{"compound": "AuCuIn2Si4", "space_group": "P3m1, #156", "method": "GGA-PBEsol", "E_form [eV atom⁻¹]": 0.22}
{"compound": "C5H5BO4", "space_group": "P21/c, #14", "system": "-2.4% isotropic strain within the (001) plane", "method": "rVV10", "electron band mass [m0]": 4.49}